DFT results

Formula  Space group  Case  Functional  Relative change in volume ΔV/V0 under 1.2% tensile strain [%]  Relative change in volume ΔV/V0 under 3% tensile strain [%]  Relative change in volume ΔV/V0 under 6% tensile strain [%]  Relative change in volume ΔV/V0 under 9% tensile strain [%]  Relative change in volume ΔV/V0 under 12% tensile strain [%]  Relative change in volume ΔV/V0 under 15% tensile strain [%]
BAs  F-43m  under uniaxial strain perpendicular to (110), in-plane lattice parameters fixed  DFT (r2SCAN)  1.2  3.0  6.0  9.0  12.0  15.0